DFT results

## wurtzite manganese(II) telluride, pressure: 3 GPa
GGA-PBE results
ρ$_{calc}$: 4.974 g/cc
mean NN distance: 2.704 angstrom
shortest Mn nearest-neighbor distance: 2.704 angstrom
experimental value: MnTe (hexagonal, P63/mmc) at ambient pressure: density = 6 g/cm³ (298 K)

## ordered ZnS$_{0.8}$Se$_{0.2}$ [R3m], -2.25% [11$\bar{2}$0] uniaxial strain
GGA-PBE results
volume: 20.6 Å³/atom

## MgHgO10 [C2/m]
GGA-PBE results
density of states within about 0.4 eV of the Fermi energy: 0.363 states/eV per atom

## Hf2ZrO6 [I4/mmm]
LAK results
remark: doubtful: it includes the strain energy of another functional's geometry
formation energy per atom: -3.81 eV/atom

## LaBiAl$_{2}$O$_{6}$ [R32]
MACE-MPA-0+D3(BJ) (machine-learned potential) results
volume: 11.0 Å³/atom

## TiWN2 [P-6m2], +2% biaxial strain in the (0001) plane, other dimensions held
GGA-PBE results
average electron speed at the Fermi level: 2.420 10⁵ m/s
energy relative to the unstrained structure: 18.88 meV per atom
avg. in-plane stress (+ = tension): 14.55 GPa

## stannous oxide (SnO) [Cmce], Cmc2₁ starting structure
PBE+D3(BJ) results
relative energy per atom vs. the Cmce (form 1) polymorph: -0.090 meV per atom

## HfTaPd$_{2}$Si$_{4}$ [Pm], (100) plane strained biaxially by -1%
GGA-PBE results
density of states within about 0.2 eV of the Fermi energy: 0.339 states/eV per atom
energy relative to the unstrained structure: 2.267 meV per atom
avg. in-plane stress (+ = tension): -2.208 GPa

## ordered Cs$_{0.5}$Rb$_{0.5}$F [P4/mmm]
PBE+D3(BJ) results
volume: 22.6 Å³/atom

## Ni$_{4}$S$_{5}$F$_{3}$ [Imm2]
r²SCAN results
remark: doubtful
density of states within about 0.4 eV of the Fermi energy: 0.229 states/eV per atom
DOS spin polarization near E$_{F}$: -69.56 %
largest local magnetic moment (spin contribution): 1.447 Bohr magnetons

## PbSi$_{4}$C$_{5}$ [P3m1]
PET-OMAD-S (machine-learned potential) results
bulk modulus: 183 GPa

## Zr$_{3}$Si$_{3}$N$_{8}$ [R3], (0001) plane strained biaxially by -3%
GGA-PBEsol results
hole eff. mass (directional harmonic avg.): 1.624 m₀
energy relative to the unstrained structure: 24.18 meV per atom
avg. in-plane stress (+ = tension): -11.48 GPa

## InSbSe3 [R3m]
PBE+D3(BJ) results
frequency of the lowest Γ-point optical mode (negative values denote imaginary frequencies): 47.25 1/cm

## thallium arsenic selenide (Tl$_{3}$AsSe$_{3}$) [R3m], [1$\bar{1}$00], [11$\bar{2}$0] shear strain component = +2.25%
PBE0@PBE results
calculated lowest direct bandgap: 1.607 eV
experimental value: unstrained Tl3AsSe3 (R3m): band gap = 1.3 eV

## Ag$_{3}$Al [Fm$\bar{3}$m]
LDA results
remark: without LO-TO splitting
highest phonon wavenumber at q = 0 (without LO–TO splitting): 207 1/cm

## titanium monosilicide (TiSi) [Cmmm], +1.5% [001] uniaxial strain
PET-OMat-S (machine-learned potential) results
remark: without LO-TO splitting
highest phonon wavenumber at q = 0 (without LO–TO splitting): 356 1/cm